[r2SCAN+rVV10] a shorted capacitor of wurtzite Al0.67Sc0.33N (0001) on Ti-ended TiN(111) and under W(110), 8 cation planes thick, ordered alloy with zigzag chains of the rarer cation, rock-salt TiN and bcc W strained to fit the film, abrupt single-domain model, polarized toward the top interface, at the interface that the polarization points away from (remark: not checked against measurements; the bottom electrode is strained by up to 5.6%): areal density of contacts between scandium in the film and titanium in the electrode = 14.5 per nm², smallest interatomic separation between film-side Sc and electrode-side Ti = 2.69 angstrom, average Sc–Ti contact length (Sc in the film, Ti in the electrode) = 3.18 angstrom